1. Ti$_2$TaV$_3$C$_4$ [C2]: PET-OMat-S (machine-learned potential) polycrystalline shear wave velocity 4.171 km s⁻¹, Debye temperature from elastic wave velocities 608.7 K
2. Rb$_2$Pb$_2$STe$_2$ [C2/m]: r2SCAN meta-GGA formation energy from the elements -0.8 eV atom⁻¹
3. TaAl [P$\bar{6}$m2]: r2SCAN meta-GGA compression modulus 165 GPa
4. HfZr$_5$Rh$_4$Cu$_2$ [I4mm], ε$_{biax}$ = +4.5% in the (110) plane, all other strains zero: HISS theoretical VBM–CBM gap 0.0 eV
5. Na2NiPd2Se4 [Fmmm]: DFT (PBEsol) V/N 21 Å^3/atom
6. Cd2HfSnO6 [R3]: DFT (PBEsol) static dielectric constant ε$_0$ 21
7. CaNiO2 [Cmcm]: DFT (PBEsol) near-Fermi-level density of states (DOS, window half-width ≈ 0.2 eV) 0.376 states/eV per atom, spin polarisation in the vicinity of the Fermi level -34.79 %, largest atomic spin magnetic moment 0.362 μB
8. Cs$_4$AuCuAs$_2$ [C2/m], uniaxial [100] strain of -0.75%: r2SCAN meta-GGA static dielectric constant ε$_0$ 12